At the DD-PBE0 on HSE06 geometries level, Hg on Hf's site in monoclinic HfO2 in P21/c (charge -3, spin 1/2, about C1 symmetry, nucleus: O with 3 Hf at 2.06 to 2.12 Å, 2.39 Å from the atom with the most spin) (remark: this charge is never the stable one) shows a ¹⁷O Fermi contact term of -98.9 MHz, a ¹⁷O dipolar hyperfine coupling T (A∥ = a_iso + 2T) of -7.45 MHz, a nuclear quadrupole coupling constant of ¹⁷O of 0.50 MHz and a Voronoi spin population of the atom of 0.075 electrons. At the r2SCAN on HSE06 geometries level, Hf on Zr's site next to Y on Zr's site in monoclinic ZrO2 in P21/c (charge +1, spin 1, about C1 symmetry, nucleus: O with 3 Zr at 2.07 to 2.17 Å, 2.67 Å from the atom with the most spin) (remark: in a test radical the isotropic part was over 25% off the all-electron value) shows a ¹⁷O Fermi contact term of -6.83 MHz and a ¹⁷O dipolar hyperfine coupling T (A∥ = a_iso + 2T) of -6.62 MHz. At the PBEsol on HSE06 geometries level, Cu on Y's site in cubic Y2O3 in Ia-3 (charge +2, spin 1, on the Y site with 6 O at a mean 2.28 Å, about C1 symmetry, nucleus: O with 1 Cu at 1.88 Å and 3 Y at 2.29 to 2.40 Å, 3.05 Å from the atom with the most spin) (remark: a lower, rearranged state exists) shows a ¹⁷O Fermi contact term of -0.62 MHz, a ¹⁷O dipolar hyperfine coupling T (A∥ = a_iso + 2T) of -2.67 MHz, a nuclear quadrupole coupling constant of ¹⁷O of -6.66 MHz and a Voronoi spin population of the atom of 0.031 electrons. According to r2SCAN on HSE06 geometries, the Ge_Al-Ga_Al complex in α-Al2O3 (charge 0, spin 1/2, about C3 symmetry, nucleus: O with 4 Al at 1.84 to 1.99 Å, 4.19 Å from the atom with the most spin, mean of 3 alike) (remark: this charge is never the stable one; in a test radical the isotropic part was over 25% off the all-electron value) has a ¹⁷O Fermi contact term of -6.46 MHz and a ¹⁷O dipolar hyperfine coupling T (A∥ = a_iso + 2T) of -0.87 MHz. At the HSE06 level, the W_Hf-Al_Zr complex in ZrHfO4 in Pc, No. 7 (polar orthorhombic phase, Hf and Zr in alternate (001) planes, charge +2, spin 1/2, about C1 symmetry, nucleus: O with 1 Al at 1.93 Å, 1 Hf at 2.28 Å and 1 Zr at 2.53 Å, with the most spin) shows a ¹⁷O Fermi contact term of -49.0 MHz, a ¹⁷O dipolar hyperfine coupling T (A∥ = a_iso + 2T) of -117 MHz, a nuclear quadrupole coupling constant of ¹⁷O of -12.5 MHz, an asymmetry of the EFG tensor of 0.35, a Voronoi spin population of the atom of 0.770 electrons and a s-orbital spin population in the atom's PAW sphere of 0.012 electrons. At the DD-PBE0 on HSE06 geometries level, Hf_Mg in rocksalt MgO (charge 0, spin 1, about C2h symmetry, nucleus: O with 5 Mg at 2.04 to 2.13 Å and 1 Hf at 2.19 Å, 2.19 Å from the atom with the most spin, mean of 2 alike) shows a ¹⁷O Fermi contact term of -5.55 MHz, a ¹⁷O dipolar hyperfine coupling T (A∥ = a_iso + 2T) of -3.37 MHz, a nuclear quadrupole coupling constant of ¹⁷O of -0.95 MHz and a Voronoi spin population of the atom of 0.075 electrons.